Simulation summary

We ran DFT-r2SCAN on iron aluminum telluride (Fe6AlTe3) (#63) and found that its maximum on-site magnetic moment is 3.00 Bohr magnetons, its volume magnetization μ0M is 1.03 T, its Fermi-level spin polarization magnitude is 57 % and its min(E_non-FM) − EFM is 5 meV per magnetic atom. We ran HSE06, as a correction to r2SCAN+rVV10 on the (010) surface of MgAl2SiP4 (Pmn21) (against: water) (remark: about 0.3 eV less on a face of like energy) and found that its ionisation energy calculated with HSE06 is 5.99 eV and its HSE06 electron affinity is 3.56 eV. We ran r2SCAN+rVV10 on the (11-20) face of Tl6SiCS7 (#146) and found that its E_surf is 0.26 J m-2. We ran r2SCAN+rVV10 on calcium tin selenide (Ca3Sn2Se5) (#139) and found that its magnetization M is 0.00 μB/atom. We ran rev-vdW-DF2 on MgGa2Se4 (P2/m) and found that its magnetization M is 0.00 μB/atom. When hafnium palladium telluride (Hf7Pd35Te12) (#139) is calculated with DFT-r2SCAN, the ρ is 10.19 g/cc, the E_compound − E_competing phases is 15 meV per atom, the cohesive energy (E_coh) is 4.63 eV atom⁻¹ and the DOS at the Fermi level is 0.34 per eV per atom. We ran r2SCAN+rVV10 on the (001) face of strontium tin selenide (Sr3Sn4Se) (#140) and found that its ionization energy is 2.82 eV. We ran r2SCAN+U on Cu2PoO4 (#88) and found that its computed smallest valence-to-conduction band separation at the same k-point is 1.68 eV. When intermetallic Dy3Os4Zn5Al7 (#194) is calculated with DFT-r2SCAN, the shear modulus is 52 GPa and the Young's modulus is 137 GPa. We ran DFT-r2SCAN on the (001) surface of Ba5In2Hf2O11F2 (I4/mmm) and found that its E_surf is 0.34 J m-2. When Sc2B3C (Cmcm) is calculated with DFT-r2SCAN, the shear modulus is 139 GPa and the Young's modulus is 331 GPa. When beta-copper(I) iodide (#164) is calculated with HSE06+D3, the computed smallest valence-to-conduction band separation at the same k-point is 2.96 eV, the computed band gap including spin-orbit coupling is 2.66 eV, the ρ is 6.25 g/cc and the E_compound − E_competing phases is 7 meV per atom. When CuI (F-43m) is measured, the band gap is 2.95 eV (298 K). When CuI (marshite, sphalerite type, F-43m) is measured, the density is 5.71 g/cm³ (299 K, X-ray diffraction). When CuI (sphalerite, F-43m) is measured, the band gap is 2.95 eV (298 K, direct). We ran r2SCAN+rVV10 on the (11-20) face of sodium tin phosphide (NaSnP) (#160) and found that its ionization energy is 3.98 eV. We ran HSE06+D3 on HgZn8(OH)Se8Cl (#11) and found that its magnetization M is 0.00 μB/atom. When Sc2HfO5 (Cmc21) is calculated with DFT-r2SCAN, the E_form is -3.84 eV atom⁻¹. We ran DFT-HSE06 on LiGeS2 (Pbam) and found that its computed smallest valence-to-conduction band separation at the same k-point is 1.95 eV, its computed band gap including spin-orbit coupling is 1.86 eV, its ρ is 2.73 g/cc and its E_compound − E_competing phases is 104 meV per atom.